{"compound": "monoclinic RbAl₃Te₅", "space_group": "Cm", "method": "DFT-r2SCAN", "mean atomic volume [Å³ per atom]": 36}
{"compound": "Au2BrCl", "space_group": "Pmmn", "method": "r2SCAN+rVV10", "mean atomic volume [Å³ per atom]": 26}